Simulation summary

| Formula | Symmetry | System | Method | Remark | Result |
|---|---|---|---|---|---|
| Mn-Co compound MnCo7 | Fm-3m | - | DFT (r2SCAN) | - | DOS within ~0.2 eV of EF 0.627 states/eV per atom; electron spin polarization in an energy window around EF -58.29 %; largest single-site spin moment (m_max) 3.397 μ_B |
| SnGe2C2 | Imm2 | - | DFT-PBEsol | - | DOS within ~0.2 eV of EF 0.233 states/eV per atom |
| La2Mn2CSi2 | C2/m | - | DFT-PBEsol | - | DOS within ~0.2 eV of EF 0.881 states/eV per atom |
| ordered W0.5Mo0.5IrCo2 | Amm2 | - | DFT-PBEsol | - | DOS within ~0.2 eV of EF 0.791 states/eV per atom; electron spin polarization in an energy window around EF 6.25 %; largest single-site spin moment (m_max) 0.489 μ_B |
| Ba2Ni4Zn3Ga | P-4m2 | - | DFT-PBEsol | - | DOS within ~0.2 eV of EF 0.593 states/eV per atom |
| Cr-Mg compound Cr4Mg | I4/m | at the lattice parameters of Cr4Al | LAK | - | DOS within ~0.2 eV of EF 0.735 states/eV per atom |
| Zr-Ru-In compound Zr5Ru4In | P4/mmm | - | DFT-PBEsol | doubtful | DOS within ~0.2 eV of EF 0.348 states/eV per atom |
| U3Si2C2 | I4/mmm | - | hybrid DFT (HSE06) | - | DOS within ~0.2 eV of EF 0.333 states/eV per atom; electron spin polarization in an energy window around EF 30.28 %; largest single-site spin moment (m_max) 1.726 μ_B |
| Co-Pd-Zn compound CoPd4Zn | P4/mmm | under 6 GPa pressure | v2-sregTM | - | DOS within ~0.2 eV of EF 0.653 states/eV per atom; electron spin polarization in an energy window around EF -46.69 %; largest single-site spin moment (m_max) 2.052 μ_B |
| In2SnC (indium tin carbide) | P63/mmc | - | WC | - | DOS within ~0.2 eV of EF 0.268 states/eV per atom |
| full-Heusler MnCo2Al | - | under biaxial strain of -0.75% in the (001) plane | DFT (r2SCAN) | - | DOS within ~0.2 eV of EF 0.660 states/eV per atom; Fermi velocity averaged over the Fermi surface 2.238 10⁵ m/s; electron spin polarization in an energy window around EF -7.09 %; largest single-site spin moment (m_max) 3.094 μ_B |
| MnB4 | Pnnm | +0.75% uniaxial strain along [100] | r2SCAN+rVV10 | - | DOS within ~0.2 eV of EF 0.114 states/eV per atom; electron spin polarization in an energy window around EF -20.77 %; largest single-site spin moment (m_max) 0.703 μ_B |
| Ru2AgCu5 | P3m1 | - | vdW-DF-cx | - | DOS within ~0.2 eV of EF 0.809 states/eV per atom |
| MnAuNiAl | Pmmm | - | HISS | not the ground state; doubtful: it relaxed to a cell whose proportions differ from the given one's by over 8% | DOS within ~0.2 eV of EF 0.236 states/eV per atom; electron spin polarization in an energy window around EF -10.96 %; largest single-site spin moment (m_max) 4.383 μ_B |
| Ba-Al compound Ba4Al | I4/m | - | r2SCAN+SOC | - | DOS within ~0.2 eV of EF 0.875 states/eV per atom |
| Gd2B3C2 | Cmmm | under uniaxial strain of +1.5% in the [001] direction, other dimensions fixed | r2SCAN+SOC | - | DOS within ~0.2 eV of EF 0.260 states/eV per atom; largest single-site spin moment (m_max) 6.801 μ_B; magnitude of the largest atomic orbital magnetic moment 0.008 μ_B |
| Cr-Fe-Ir compound CrFeIr2 | Pmmm | under biaxial strain of +3% in the (001) plane | DFT-PBEsol | doubtful | DOS within ~0.2 eV of EF 1.071 states/eV per atom; Fermi velocity averaged over the Fermi surface 3.218 10⁵ m/s; electron spin polarization in an energy window around EF -7.00 %; largest single-site spin moment (m_max) 2.489 μ_B; magnetocrystalline anisotropy energy (MAE, easy axis positive) -0.402 meV/atom; magnetocrystalline anisotropy energy per unit volume (positive values favor an easy axis) -4.840 MJ/m³ |
| ReIr3 | P63/mmc | - | DFT (r2SCAN) | doubtful | DOS within ~0.2 eV of EF 0.779 states/eV per atom |
| Cu2HgSnSTe3 | Cm | +2% strain applied along the [010] axis | DFT (r2SCAN) | - | DOS within ~0.2 eV of EF 0.042 states/eV per atom; total energy per atom referenced to zero strain 1.926 meV/atom; uniaxial stress (+ tensile, − compressive) 1.160 GPa |
| Ti2Zr2O (titanium zirconium oxide) | P4/mmm | at the lattice parameters of Hf2Zr2O | DFT-PBEsol | - | DOS within ~0.2 eV of EF 0.968 states/eV per atom; polycrystalline shear modulus in the Voigt-Reuss-Hill approximation 56.88 GPa; E_VRH 142.3 GPa; elastic stiffness coefficient c11 185.5 GPa; elastic stiffness coefficient c12 70.30 GPa; elastic stiffness coefficient c13 66.82 GPa |
| ZrMoCN | R3m | under 6 GPa pressure | DFT-PBEsol | - | DOS within ~0.2 eV of EF 0.354 states/eV per atom; Fermi velocity averaged over the Fermi surface 5.222 10⁵ m/s |
| Cd-Cu compound Cd5Cu3 | I4mm | - | r2SCAN+D3(BJ)-ATM | - | DOS within ~0.2 eV of EF 0.230 states/eV per atom |
| ordered Ba0.5Sr0.5NiSn | Cm | - | DFT-PBEsol | - | DOS within ~0.2 eV of EF 0.554 states/eV per atom |
| CuClI | P-1 | +0.75% strain applied along the [100] axis | rev-vdW-DF2 | - | DOS within ~0.2 eV of EF 0.576 states/eV per atom |